| Formula | Space group | Theory | Result |
|---|---|---|---|
| HfFe4Sb | F-43m | DFT (r2SCAN) | Hf 5d contribution to N(EF) in states per eV per Hf atom 0.13; Fe 3d contribution to N(EF) in states per eV per Fe atom 0.25; Sb 5s contribution to N(EF) in states per eV per Sb atom 0.001; Sb 5p contribution to N(EF) in states per eV per Sb atom 0.019 |
| Ca3IrGa3 | C2/m, monoclinic | DFT (r2SCAN) | Ca 3d contribution to N(EF) in states per eV per Ca atom 0.41; Ir 5d contribution to N(EF) in states per eV per Ir atom 0.56; Ga 4s contribution to N(EF) in states per eV per Ga atom 0.045; Ga 4p contribution to N(EF) in states per eV per Ga atom 0.72 |